{"formula": "amorphous-phase InGaZnO4", "case": "O atom (bonded to 1 In and 2 Ga; to 1 In, 2 Ga and 1 Zn without the defect; 3.87 Å from the defect) at interstitial H (charge -1; as a hydroxyl; nearest metals Zn at 2.4 Å, Ga at 2.5 Å, Ga at 2.5 Å, In at 2.7 Å and Zn at 3.2 Å)", "xc": "DFT-r2SCAN", "remark": "such values missed their lab check; a learned potential made the glass; metals trap two of the electrons, and in HSE06 such forms are almost never as stable as charge +1; includes a lasting rearrangement of the glass", "¹⁷O C_Q [MHz]": 4.16, "quadrupolar asymmetry parameter ηQ": 0.48}